DFT results

monoclinic SrAu2Ga intermetallic (space group C2/m, no. 12), on the lattice of SrCu2Ga by DFT (PBEsol) => average nearest-neighbor distance ⟨d_NN⟩ 2.679 angstrom, mean Au-site bond distance (CN = 6) 2.701 angstrom
orthorhombic sodium niobium sulfide NaNbS3 (space group Amm2, no. 38) by DFT (r2SCAN) => volume per atom 24 A^3/atom
tetragonal gallium aluminum phosphide GaAl4P5 (space group I-4, no. 82), -0.5% biaxial strain in the (110) plane by hybrid DFT (HSE06) => computed smallest valence-to-conduction band gap at the same k-point 2.754 eV
rhombohedral Al2 As4 B1 Ga1 (space group R3m, no. 160) by TASK => electron effective mass 0.12 m0
cubic VFe3 intermetallic (space group Pm-3m, no. 221), +0.5% uniaxial strain along [111] by DFT (PBEsol) (remark: doubtful) => total magnetic moment per atom 0.7 μ_B/atom
tetragonal HfIrRhIn intermetallic (space group I-4m2, no. 119) by r2SCAN-L => density of electronic states g(E) within roughly 0.2 eV on either side of the Fermi level 0.258 states/eV per atom, mean magnitude of the group velocity on the Fermi surface 7.413 10⁵ m/s
orthorhombic rubidium lithium oxide RbLi2O3 (space group Imm2, no. 44) by DFT (r2SCAN) => direction-averaged hole mass m_h (harmonic mean) 2.874 m0
hexagonal titanium molybdenum aluminum nitride TiMoAlN (space group P-6m2, no. 187) by hybrid DFT (HSE06) => ΔE_f -0.7 eV/atom
trigonal Al2 O8 Si2 Sr1 (space group P-3, no. 147), on the lattice of BaAl2Si2O8 by hybrid DFT (HSE06) => computed smallest valence-to-conduction band gap at the same k-point 6.521 eV
orthorhombic Al5 As3 N2 (space group Imm2, no. 44) by mBEEF => volume per atom 17 A^3/atom
cubic LiScCuAl intermetallic (space group F-43m, no. 216), on the lattice of LiScAuAl by DFT (PBEsol) => computed band gap 0.0 eV
stannite Cu2ZnGeS4 (space group I-42m), +0.8% uniaxial strain along [001] by hybrid DFT (HSE06) (remark: without LO-TO splitting) => top zone-centre optical mode 387 cm⁻¹
orthorhombic strontium gold antimonide SrAuSb (space group Amm2, no. 38) by SOGGA11 => computed band gap 0.0 eV
TaGeAs (space group I4mm) by PET-OMat-S (machine-learned potential) => elastic stiffness c44 103.4 GPa, ν (Hill average) 0.208, longitudinal sound velocity v_l (polycrystalline) 4.982 km s⁻¹, transverse elastic wave velocity in the polycrystal 3.025 km s⁻¹, Debye temperature from elastic wave velocities 389.5 K
triclinic Al4 Se3 Sr2 Te5 (space group P1, no. 1) by DFT (PBEsol) => mean separation ⟨d⟩ between selenium and its 2 closest neighbors 2.423 angstrom
Ca4Sn2SeS7 (space group Pm) by hybrid DFT (HSE06) => volume per atom 23 A^3/atom